HISS predicts that C substituting for O, with H added, near the a-Al2O3/a-In3GaZn2O8 interface (a-In3GaZn2O8 side of interface 1, d = 5.3 Å) (remark: one site in one model; the glass itself may hold the carrier; the passivant doesn't stay bonded at the defect; includes a wider rearrangement of the stack; an unsure charge correction; its depth differs with its charge; the same calculation in HSE06 missed its lab check) has a (+7/+5) charge transition level above the a-In3GaZn2O8 VBM of 2.87 eV.
DD-RSH-CAM gives tantalum substituting for aluminum (Ta_Al) in luzonite-type AlGa3As4 (alloy with an ordered atomic arrangement) a nearest-neighbour Ta–As distance, charge state +2 of 2.49 Å and a displacement of Ta from the lattice site in charge state +2 of 0.02 Å.
r2SCAN predicts that an extra Ni atom in hydrogenated amorphous carbon (a-C:H) with 36% H (charge +1, Fermi level at mid-gap, mean over cells' lowest sites) (remark: not checked against measurements; the glass is a bond-switching model) has a formation energy in the Ni-rich limit (bulk Ni reference) of 2.10 eV and a solution energy with a gas-phase Ni atom as reference of -2.49 eV.
r2SCAN on r2SCAN+rVV10 geometries gives a substrate-free Hf0.5Zr0.5O2 film with a thickness of 6 cation layers, cut parallel to the (100) plane of the polar Pca21 crystal (polarization on c, alternating Hf and Zr layers, (1×2) cell, bare surfaces, 1 Ba-for-Hf substitution and 1 O vacancy per 51 Å² cell, dopants in the middle layers) (remark: not checked against measurements; its sign can depend on which middle layer the dopants took) a doping-induced change in the work function difference between faces (initially higher vacuum-level face minus initially lower) of -0.86 eV.